First-principles data

At the DFT-r2SCAN level, C₁₄H₂₀N₂O₃S (No. 2) shows a r²SCAN energy gap without spin-orbit interaction of 3.09 eV.

At the DFT-r2SCAN level, Lu2CAt2 (P-3m1) shows a r²SCAN energy gap without spin-orbit interaction of 0.27 eV.